Calculations on the (101) orthorhombic InPtSr surface [Pnma, no. 62] with r2SCAN+rVV10 yield a work function of 2.7 eV.